Computed values

Compound	Space group	Case	Method	Remark	Surface formation energy [J/m²]
vacancy-ordered double perovskite K2TiCl6	Fm-3m, cubic	(111) face, 5.6-Å-thick slab	HISS	doubtful: it includes the strain energy of another functional's geometry	0.1
Ba3Pd2Ga2	Immm, orthorhombic	(100) face, 8.7-Å-thick slab	r2SCAN+SOC	doubtful: it includes the strain energy of another functional's geometry	0.6
MgZrPd2	Fm-3m, cubic	(110) face, 11.4-Å-thick slab	rVV10	doubtful: it includes the strain energy of another functional's geometry	1.5
Mg2Cd3S4Se	Imm2, orthorhombic	(100) face, 8.2-Å-thick slab	HSE03	doubtful: it includes the strain energy of another functional's geometry	0.5